Computed values

* monoclinic K4Na4AsPCl2 (No. 6): r²SCAN lattice parameter along the a axis 8.105 Å, unit cell dimension b 4.924 Å, cell parameter along the c axis 8.729 Å
* LiNbO3-type MnSnO3, gallium replacing tin, 1 out of 8: PBEsol lattice parameter along the a axis 5.317 Å, cell parameter along the c axis 14.03 Å, average distance from the dopant site to its 6 nearest neighbors 2.049 Å, ΔV_atom/V_atom -2.050 %